Calculated properties

| Crystal | Symmetry | Theory | Remark | Calculated VBM–CBM gap [eV] |
|---|---|---|---|---|
| PtIrMoNb | Pmmm | r2SCAN | - | 0.0 |
| PuUK$_2$S$_4$ | P2/m | HSE06 | - | 0.6 |
| Zn$_3$PdRh$_2$ | Cmmm | r2SCAN | - | 0.0 |
| Er$_2$DyLi$_3$Te$_6$ | C2/m | HSE06 | 4f levels left out | 1.6 |
| KLaPuCl6 | P-31c | HSE06 | - | 1.6 |
| IrCuSrO$_6$ | C2 | HSE06 | - | 1.7 |
| Au$_2$Cs$_2$Si | C2/c | r2SCAN | - | 0.0 |
| MnTl$_2$F$_4$ | I4/mmm | HSE06 | - | 3.5 |
| V$_2$PuRb$_3$O$_8$ | P$\bar{3}$m1 | HSE06 | - | 2.4 |
| U$_4$As$_3$N$_4$ | Amm2 | HSE06 | - | 0.0 |
| La2RhSi | P21/m | r2SCAN | - | 0.0 |
| IrPbK$_3$O$_6$ | R$\bar{3}$c | HSE06 | - | 1.6 |
| CuSr$_2$Ge$_2$O$_7$ | P$\bar{4}$2$_1$m | HSE06 | - | 3.8 |
| Ti$_2$Mn$_2$O$_7$ | C2/m | r2SCAN+U | - | 0.3 |
| PdHf$_4$N$_2$ | Cmcm | r2SCAN | - | 0.0 |
| CeNi(BO3)2 | R-3 | HSE06 | - | 3.0 |